Simulation summary

At the GGA-PBEsol level, Y5LaAs6 (space group C2/m, monoclinic) (-2% biaxial strain in the (010) plane) shows a density of states within about 0.4 eV of the Fermi energy of 0.145 states/eV per atom, a strain energy Es of 10.14 meV per atom and a half-trace of the in-plane stress tensor (compression negative) of -3.422 GPa.
At the r²SCAN level, MgAu4As2 (space group P42/mnm) (remark: doubtful: it relaxed to a cell whose proportions differ from the given one's by over 8%) shows a density of states within about 0.4 eV of the Fermi energy of 0.167 states/eV per atom.
According to mBEEF, Lu3Si (space group Pm-3m, cubic) has a density of states within about 0.4 eV of the Fermi energy of 0.959 states/eV per atom.
At the GGA-PBEsol level, Cu5BiO5 (space group C2/m) shows a density of states within about 0.4 eV of the Fermi energy of 0.577 states/eV per atom.
At the TPSS level, NbSiC2 (space group P3m1, trigonal) shows a density of states within about 0.4 eV of the Fermi energy of 0.384 states/eV per atom.
According to SOGGA, InAg2SeS2 (space group Cc, monoclinic) (remark: doubtful: the average over energy may be far from the value at the Fermi level itself, and can even change the other way) has a density of states within about 0.4 eV of the Fermi energy of 0.482 states/eV per atom.
According to r²SCAN, TaSc6O12 (space group R-3, rhombohedral) has a density of states within about 0.4 eV of the Fermi energy of 0.583 states/eV per atom.
At the GGA-PBEsol level, Co6PdPt5 (space group Immm, orthorhombic) (+2.4% biaxial strain in the (001) plane) shows a density of states within about 0.4 eV of the Fermi energy of 1.177 states/eV per atom, a DOS spin polarization near EF of -59.61 %, a maximum atom-resolved spin moment of 1.909 μB and a half-trace of the in-plane stress tensor (compression negative) of 6.627 GPa.
According to SOGGA, Mo4Au3O12 (space group Im-3) (+2% biaxial strain in the (001) plane) has a density of states within about 0.4 eV of the Fermi energy of 0.303 states/eV per atom.
At the rMS-RPBEl level, Os6WNb (space group P-3m1, trigonal) shows a density of states within about 0.4 eV of the Fermi energy of 0.880 states/eV per atom.
At the DFT-LDA level, Zr6FeHg5 (space group Immm) shows a density of states within about 0.4 eV of the Fermi energy of 0.808 states/eV per atom.
According to DFT-LDA, Ga3B3As4Bi2 (space group P3m1) (on the lattice of Ga3B3As4Sb2) has a density of states within about 0.4 eV of the Fermi energy of 0.147 states/eV per atom.
According to r²SCAN, Cu4ScGd (space group Pmna, orthorhombic) has a density of states within about 0.4 eV of the Fermi energy of 0.638 states/eV per atom, a DOS spin polarization near EF of 1.44 % and a maximum atom-resolved spin moment of 6.896 μB.
According to WC, AgRu3Ti8 (space group P4/mmm, tetragonal) has a density of states within about 0.4 eV of the Fermi energy of 0.909 states/eV per atom.
At the TASK level, CrNbMo2W2C6 (space group Cm, monoclinic) (-3.6% biaxial strain in the (001) plane, other dimensions held) shows a density of states within about 0.4 eV of the Fermi energy of 0.287 states/eV per atom.
According to r²SCAN, Ga2AlTi6N3 (space group C2/m, monoclinic) (C2/m order with 67% unlike pairs) has a density of states within about 0.4 eV of the Fermi energy of 0.439 states/eV per atom.
According to LAK, Ag2Au2Ti7Zr (space group I4mm, tetragonal) (+2.25% biaxial strain in the (001) plane) has a density of states within about 0.4 eV of the Fermi energy of 0.601 states/eV per atom.
According to r²SCAN, Mn4Rh4Ir3PtSi4 (space group P-43m) has a density of states within about 0.4 eV of the Fermi energy of 0.356 states/eV per atom, a DOS spin polarization near EF of 23.45 % and a maximum atom-resolved spin moment of 3.871 μB.
At the GGA-PBEsol level, Co2LaP (space group Cmmm, orthorhombic) (spins ferromagnetic) shows a density of states within about 0.4 eV of the Fermi energy of 0.820 states/eV per atom, a DOS spin polarization near EF of 4.89 % and a maximum atom-resolved spin moment of 0.194 μB.
At the BEEF-vdW level, NiPt7 (space group Fm-3m, cubic) (spins alternating (001) planes) shows a density of states within about 0.4 eV of the Fermi energy of 1.530 states/eV per atom and a maximum atom-resolved spin moment of 0.660 μB.
At the optPBE-vdW level, NiNb2 (space group Cmmm, orthorhombic) (Cmmm order) shows a density of states within about 0.4 eV of the Fermi energy of 1.158 states/eV per atom, a maximum phonon frequency at Γ (simulation cell) of 251.8 cm⁻¹ and a total energy with respect to the Fmmm-ordered phase of 88.85 meV per atom.
At the r2SCAN+D3(BJ) level, Nb4TeS7 (space group P3m1, trigonal) (+3.38% shear strain between [11-20] and [0001]) shows a density of states within about 0.4 eV of the Fermi energy of 0.520 states/eV per atom, a strain energy Es of 1.068 meV per atom and a shear stress component of 0.493 GPa.
According to DFT-LDA, Ti2CN (space group P3m1, trigonal) has a density of states within about 0.4 eV of the Fermi energy of 0.367 states/eV per atom.
According to vdW-DF-C09, Ti10B5CSi4 (space group Pm, monoclinic) (+1% uniaxial strain along [100]) has a density of states within about 0.4 eV of the Fermi energy of 0.490 states/eV per atom.
According to HSE, Pd7Fe2Mn5 (space group P4/mmm, tetragonal) (remark: not the ground state; doubtful: the cell isn't fully relaxed) has a density of states within about 0.4 eV of the Fermi energy of 0.380 states/eV per atom, a DOS spin polarization near EF of -38.89 % and a maximum atom-resolved spin moment of 4.474 μB.
According to vdW-DF2, Al3CuLiNiZr3 (space group P-62c, hexagonal) (at 12 GPa) has a density of states within about 0.4 eV of the Fermi energy of 0.644 states/eV per atom.
According to BEEF-vdW, Y3Cu3AlIn2 (space group Amm2) (Amm2 order with 67% unlike pairs) has a density of states within about 0.4 eV of the Fermi energy of 0.549 states/eV per atom.
At the r²SCAN level, ZnAlCo4Fe2 (space group P4/nmm, tetragonal) shows a density of states within about 0.4 eV of the Fermi energy of 0.607 states/eV per atom, a DOS spin polarization near EF of -41.09 % and a maximum atom-resolved spin moment of 2.865 μB.
At the GGA-PBEsol level, HfZr5C6 (space group C2/m) (+0.75% biaxial strain in the (100) plane) shows a density of states within about 0.4 eV of the Fermi energy of 0.161 states/eV per atom, a strain energy Es of 1.950 meV per atom and a half-trace of the in-plane stress tensor (compression negative) of 3.692 GPa.
At the DFT-LDA level, AuIn2 (space group Pnma) (-3% biaxial strain in the (001) plane) shows a density of states within about 0.4 eV of the Fermi energy of 0.369 states/eV per atom.
At the GGA-PBEsol level, FeCoPd (space group Pnma) shows a density of states within about 0.4 eV of the Fermi energy of 0.992 states/eV per atom, a DOS spin polarization near EF of -54.18 %, a Hill shear modulus of 57.26 GPa, a VRH-averaged elastic modulus E of 156.7 GPa, a maximum atom-resolved spin moment of 2.765 μB and a VRH Poisson's ratio of 0.368.
At the GGA-PBEsol level, Ga7MgCaSr (space group P-4m2, tetragonal) (remark: doubtful) shows a density of states within about 0.4 eV of the Fermi energy of 0.250 states/eV per atom.